Simulation summary

When a surface Ta atom (bonded to H and 10 Ta; level with the adsorbate-free surface's top heavy atom; one of 2 alike) beside reacted SiHMe3 (split into C3H9Si (on Ta) and H (on Ta)) on clean (110) surface of tantalum (adsorbed at an areal density of 0.81/nm²) is calculated with PBEsol ΔSCF on r2SCAN+rVV10 geometries (remark: its lab check passed, but had no case like this; other products may be lower), the E<sub>B</sub>(Ta 4f7/2) (E<sub>F</sub> = 0, calibrated to one experimental line) is 21.92 eV and the Ta 4f7/2 BE shift from the substrate signal is 0.35 eV.